First-principles data

vacuum-separated Hf$_{0.5}$Zr$_{0.5}$O$_2$ (011) slab containing 8 cation planes and constructed from the antipolar orthorhombic structure (space group Pbca), indices defined for lattice constants 10.0, 5.2, 5.1 Å, hafnium and zirconium occupying alternate planes, double-sided adsorption with 6 H$_2$O per side in a 73 Å² cell by LDA on r2SCAN+rVV10 geometries (remark: the same calculation in r2SCAN+rVV10 missed its lab check) → specific surface energy (mean of both faces, relative to the crystal and free H2O at 0 K) -0.49 J m⁻², adsorption energy per H$_2$O relative to the bare film (negative if favorable) -1.872 eV